NiAu2Zn (P4/mmm) | HSE | calculated band gap: 0.0 eV
CuZrTiS4 (Imma) | r²SCAN | calculated band gap: 0.0 eV
BiCdSe2Br (Pnma) | HSE | calculated band gap: 2.2 eV
FeTaSe4 (P2/m) | HSE | calculated band gap: 0.0 eV
RaAlSi5O2N7 (P1) | HSE | calculated band gap: 5.1 eV
BaCuCrS3 (P21/m) | HSE | calculated band gap: 1.4 eV
CuZnCoF6 (C2/c) | HSE | calculated band gap: 3.3 eV
K2TlPu3O12 (R-3m) | r²SCAN | calculated band gap: 1.1 eV
BaAl2Si2O8 (P21/c) | HSE | calculated band gap: 6.7 eV
Na2NpBr6 (P42/mnm) | r2SCAN+rVV10 | calculated band gap: 1.1 eV
Cs2EuAt4 (I4/mmm) | HSE | calculated band gap: 3.0 eV
PbCPH6Cl3 (Pm) | HSE | calculated band gap: 3.1 eV
LiYbBO3 (P21/c) | r²SCAN | calculated band gap: 0.3 eV
NaSi2N3 (Cmc21) | HSE | calculated band gap: 5.8 eV
MnPtIrO6 (P-31c) | HSE | calculated band gap: 0.0 eV
AgAuO2 (C2/m) | HSE | calculated band gap: 1.1 eV